Simulation summary

According to r2SCAN, ordered Hf0.5Zr0.5Mo2 (F-43m, cubic) (in the HfZrCo4 lattice) has a lowest Γ-point phonon frequency excluding acoustic modes (imaginary reported as negative) of 162.4 1/cm. At the PET-OMAD-S (machine-learned potential) level, SrCaAuZn (Amm2, orthorhombic) shows a lowest Γ-point phonon frequency excluding acoustic modes (imaginary reported as negative) of 79.16 1/cm. At the PBEsol level, BaTa2O6 (P-31m) shows a lowest Γ-point phonon frequency excluding acoustic modes (imaginary reported as negative) of 32.27 1/cm. According to PET-MAD-S 1.6 (machine-learned potential), SrAsPN4 (Cc, monoclinic) has a lowest Γ-point phonon frequency excluding acoustic modes (imaginary reported as negative) of 98.16 1/cm. At the PBEsol level, A-type yttria ((0001) in-plane biaxial strain of +0.8%) shows a lowest Γ-point phonon frequency excluding acoustic modes (imaginary reported as negative) of 140.2 1/cm, an average high-frequency dielectric constant of 4.511, a long-wavelength index of refraction (isotropic average) of 2.124 and a signed birefringence (nε − nω) of -0.034. Experimentally, unstrained Y2O3 (Ia-3) has an electronic permittivity of 3.64 and a refractive index of 1.87 (at 5000 nm). At the PBEsol level, LiIrSe2 (R-3m, rhombohedral) ((11-20) in-plane biaxial strain of +1.5%) shows a lowest Γ-point phonon frequency excluding acoustic modes (imaginary reported as negative) of 49.32 1/cm. According to r2SCAN, ordered In0.75Al0.25P0.75As0.25 (Amm2, orthorhombic) ((010) in-plane biaxial strain of -2.4%) has a lowest Γ-point phonon frequency excluding acoustic modes (imaginary reported as negative) of 50.78 1/cm, an average high-frequency dielectric constant of 9.174 and a long-wavelength index of refraction (isotropic average) of 3.029. At the PBEsol level, Sr3BPO3 (P6_3/mmc, hexagonal) shows a lowest Γ-point phonon frequency excluding acoustic modes (imaginary reported as negative) of 61.21 1/cm, an average high-frequency dielectric constant of 4.877, a long-wavelength index of refraction (isotropic average) of 2.208 and a signed birefringence (nε − nω) of -0.092. According to MACE-MPA-0 (machine-learned potential), Na3Mg2BiO6 (C2/m, monoclinic) has a lowest Γ-point phonon frequency excluding acoustic modes (imaginary reported as negative) of 134.9 1/cm. At the SevenNet-0 (machine-learned potential) level, Zn2HgGe3As6 (C2) shows a lowest Γ-point phonon frequency excluding acoustic modes (imaginary reported as negative) of 42.00 1/cm. According to PBEsol, Ru4NiPdAl4 (Amm2, orthorhombic) (uniaxial [001] strain of -1.5%, laterally clamped) has a lowest Γ-point phonon frequency excluding acoustic modes (imaginary reported as negative) of -49.13 1/cm. At the PBEsol level, hafnium monosilicide (Cmcm, orthorhombic) shows a lowest Γ-point phonon frequency excluding acoustic modes (imaginary reported as negative) of 118.2 1/cm. According to PBEsol, HgBe3S2Se2 (Pmm2, orthorhombic) ((001) in-plane biaxial strain of +1.6%) has a lowest Γ-point phonon frequency excluding acoustic modes (imaginary reported as negative) of 36.09 1/cm, an average high-frequency dielectric constant of 6.962 and a long-wavelength index of refraction (isotropic average) of 2.639. At the r2SCAN level, Zr4CN (Cmmm, orthorhombic) shows a lowest Γ-point phonon frequency excluding acoustic modes (imaginary reported as negative) of 70.32 1/cm. At the BEEF-vdW level, SrAu2O2 (I4_1/amd, tetragonal) shows a lowest Γ-point phonon frequency excluding acoustic modes (imaginary reported as negative) of -107.1 1/cm. At the PET-OMat-S (machine-learned potential) level, FeAlGe (P4/nmm, tetragonal) (shear strain of +2.25% between the [110] and [001] directions) shows a lowest Γ-point phonon frequency excluding acoustic modes (imaginary reported as negative) of 147.8 1/cm. According to PET-OMat-S (machine-learned potential), V2Pd8NiRu (C2/m) (+2.4% uniaxial strain along [010]) has a lowest Γ-point phonon frequency excluding acoustic modes (imaginary reported as negative) of -65.06 1/cm. According to LDA, ordered Ga0.5Al1.5AsBi (P3m1, trigonal) has a lowest Γ-point phonon frequency excluding acoustic modes (imaginary reported as negative) of 31.51 1/cm. According to PBEsol, Na2AgNbO4 (I-42m) has a lowest Γ-point phonon frequency excluding acoustic modes (imaginary reported as negative) of 46.04 1/cm, an average high-frequency dielectric constant of 3.446, a long-wavelength index of refraction (isotropic average) of 1.856 and a signed birefringence (nε − nω) of -0.243. At the HSE06 level, ordered In0.25Ga0.75As (Pmm2, orthorhombic) ((010) in-plane biaxial strain of -0.5%) shows a lowest Γ-point phonon frequency excluding acoustic modes (imaginary reported as negative) of 59.90 1/cm. At the PET-OMAD-S (machine-learned potential) level, Mg3Zr (P4/mmm, tetragonal) shows a lowest Γ-point phonon frequency excluding acoustic modes (imaginary reported as negative) of 132.2 1/cm. According to PBEsol, Y3Ru2In (P4/mmm, tetragonal) has a lowest Γ-point phonon frequency excluding acoustic modes (imaginary reported as negative) of 65.59 1/cm. According to LDA, niobium monoxide (Pm-3m, cubic) has a lowest Γ-point phonon frequency excluding acoustic modes (imaginary reported as negative) of 168.2 1/cm. At the r2SCAN level, ordered Hg0.5Zn0.5Se (R3m, rhombohedral) shows a lowest Γ-point phonon frequency excluding acoustic modes (imaginary reported as negative) of 17.32 1/cm. According to PET-MAD-S 1.6 (machine-learned potential), Ti2CSi MAX phase ((0001) in-plane biaxial strain of +1%) has a lowest Γ-point phonon frequency excluding acoustic modes (imaginary reported as negative) of 121.5 1/cm. At the LDA level, bismuth selenochloride (Pmmn, orthorhombic) shows a lowest Γ-point phonon frequency excluding acoustic modes (imaginary reported as negative) of -54.59 1/cm. According to GFN1-xTB (tight binding), In7As5Sb2 (I-4m2, tetragonal) has a lowest Γ-point phonon frequency excluding acoustic modes (imaginary reported as negative) of -31.00 1/cm. According to r2SCAN, Ca4LaB3O10 (Cm, monoclinic) (pressure: 5 GPa) has a lowest Γ-point phonon frequency excluding acoustic modes (imaginary reported as negative) of 28.10 1/cm, an average high-frequency dielectric constant of 3.093 and a long-wavelength index of refraction (isotropic average) of 1.759. At the BEEF-vdW level, GaAl3N3P (Amm2) shows a lowest Γ-point phonon frequency excluding acoustic modes (imaginary reported as negative) of 116.3 1/cm. According to HSE06, CaRuPb2O6 (R-3, rhombohedral) has a lowest Γ-point phonon frequency excluding acoustic modes (imaginary reported as negative) of -332.7 1/cm. At the HSE06 level, Ta2AuZn (P4/mmm, tetragonal) shows a lowest Γ-point phonon frequency excluding acoustic modes (imaginary reported as negative) of 91.18 1/cm. According to PBE0+SOC, FrBaF3 (R3c, rhombohedral) has a lowest Γ-point phonon frequency excluding acoustic modes (imaginary reported as negative) of 29.83 1/cm.